Crystal, Space group, Case, Functional, Result
Ti8Ir, I4/mmm, at 8 GPa, PBEsol, mean atomic volume 15 Å3/atom
monoclinic Y₂Ag₂Cd₃, C2/m, -, PET-OMat-S (machine-learned potential), mean atomic volume 23 Å3/atom
cubic K2SnCl6, Fm-3m, -2.25% uniaxial strain along [110], PBE0, computed direct band gap 4.418 eV
rhombohedral NaRhBr₆, R3̄, -, SevenNet-l3i5 (machine-learned potential), elastic stiffness c44 3.56 GPa; polycrystalline Poisson's ratio ν (Hill average) 0.378; polycrystalline longitudinal sound velocity 2.005 km/s; polycrystalline shear wave velocity 0.887 km/s; θ_D from the mean sound velocity 95.25 K
tetragonal MgSn₅O₆, P4mm, -, LDA, directionally averaged hole effective mass (harmonic mean) 1.249 m0
trigonal VTi₂S₂Se₄, P3m1, -, v2-sregTM, computed energy gap 0.0 eV
tetragonal Ti₃FePdNi₃, P4mm, -, HSE06, magnetization M 0.9 μB per atom
tetragonal FeCdGe₂As₄, I4̄, -, r2SCAN, DOS within ~0.2 eV of E_F 0.129 states/eV per atom; spin polarization ratio near the Fermi energy -26.24 %; largest atomic spin magnetic moment 3.273 Bohr magnetons